Simulation summary

Rb3TeO3F3 (space group R3), on the lattice of Cs3TeO3F3
functional: r2SCAN
K_0: 15 GPa

ZnSbAs (space group No. 156)
functional: MS0
average DOS within approximately ±0.2 eV of the Fermi level: 0.371 states/eV per atom

Cr3Zn3O8 (space group R-3m), spins 120° order
functional: PBEsol
largest local spin magnetic moment μ_spin: 2.461 μ_B
relative energy (ferromagnetic start = 0): 25.05 meV per Cr atom

SrTaAsO6 (space group No. 149)
functional: HSE06
ρ: 5.982 g/cm³
mean distance to the closest neighbouring atom: 1.935 Å
cell parameter a: 5.124 Å
c: 5.366 Å
mean bond length between the As site and its 6 nearest neighbours: 1.839 Å